Within r2SCAN+rVV10, CuTe(001) on top of Bi2SiO5(100) is found to have a shortest distance across the interface of 3.31 Å and an interface dipole potential step ΔV of -0.21 eV.

W3Sr on an a-HfO2 substrate was studied in r2SCAN (remark: a learned potential made the glass), where its vacuum work function of the separated metal slab equals 2.654 eV and its work of separation W_sep without relaxation equals 2.192 J/m^2.